Calculated properties

## MgAlB14 in Imma
DFT-r2SCAN results
Drude plasma frequency: 2.61 eV
root mean square (RMS) electron velocity on the Fermi surface: 5.27 ×10⁵ m/s
interconnect figure of merit ρλ: 40.7 ×10⁻¹⁶ Ω m²
ω_p,min: 2.01 eV
maximum plasma frequency: 3.32 eV
resistivity scaling figure of merit ρλ for the best axis: 25.7 ×10⁻¹⁶ Ω m²

## Eu3TaO6 in R-3
DFT-r2SCAN results
Drude plasma frequency: 0.34 eV
root mean square (RMS) electron velocity on the Fermi surface: 0.22 ×10⁵ m/s
interconnect figure of merit ρλ: 103 ×10⁻¹⁶ Ω m²
ω_p,min: 0.27 eV
maximum plasma frequency: 0.37 eV
resistivity scaling figure of merit ρλ for the best axis: 90.1 ×10⁻¹⁶ Ω m²

## Ba2TeBr2F in Ibam
r2SCAN+rVV10 results
Drude plasma frequency: 2.72 eV
root mean square (RMS) electron velocity on the Fermi surface: 7.52 ×10⁵ m/s
interconnect figure of merit ρλ: 82.4 ×10⁻¹⁶ Ω m²
ω_p,min: 0.07 eV
maximum plasma frequency: 4.70 eV
resistivity scaling figure of merit ρλ for the best axis: 27.7 ×10⁻¹⁶ Ω m²

## Ti3Pd2Cu in Cmmm
DFT-r2SCAN results
Drude plasma frequency: 4.50 eV
root mean square (RMS) electron velocity on the Fermi surface: 3.85 ×10⁵ m/s
interconnect figure of merit ρλ: 9.88 ×10⁻¹⁶ Ω m²
ω_p,min: 4.28 eV
maximum plasma frequency: 4.83 eV
resistivity scaling figure of merit ρλ for the best axis: 9.11 ×10⁻¹⁶ Ω m²

## CaYSb in I4/mmm
r2SCAN+rVV10 results
Drude plasma frequency: 2.34 eV
root mean square (RMS) electron velocity on the Fermi surface: 3.33 ×10⁵ m/s
interconnect figure of merit ρλ: 32.8 ×10⁻¹⁶ Ω m²
ω_p,min: 1.05 eV
maximum plasma frequency: 2.77 eV
resistivity scaling figure of merit ρλ for the best axis: 23.8 ×10⁻¹⁶ Ω m²

## Co2Ni3 in C2/m
DFT-r2SCAN results
Drude plasma frequency: 5.70 eV
root mean square (RMS) electron velocity on the Fermi surface: 3.74 ×10⁵ m/s
interconnect figure of merit ρλ: 8.54 ×10⁻¹⁶ Ω m²
ω_p,min: 4.85 eV
maximum plasma frequency: 6.75 eV
resistivity scaling figure of merit ρλ for the best axis: 5.54 ×10⁻¹⁶ Ω m²

## La2Ni3Ga5 in Ibam
DFT-r2SCAN results
Drude plasma frequency: 2.49 eV
root mean square (RMS) electron velocity on the Fermi surface: 2.98 ×10⁵ m/s
interconnect figure of merit ρλ: 26.1 ×10⁻¹⁶ Ω m²
ω_p,min: 2.02 eV
maximum plasma frequency: 3.07 eV
resistivity scaling figure of merit ρλ for the best axis: 18.1 ×10⁻¹⁶ Ω m²

## Ca3In2Sn in Cmmm
DFT-r2SCAN results
Drude plasma frequency: 4.19 eV
root mean square (RMS) electron velocity on the Fermi surface: 8.64 ×10⁵ m/s
interconnect figure of merit ρλ: 25.7 ×10⁻¹⁶ Ω m²
ω_p,min: 3.01 eV
maximum plasma frequency: 5.61 eV
resistivity scaling figure of merit ρλ for the best axis: 15.4 ×10⁻¹⁶ Ω m²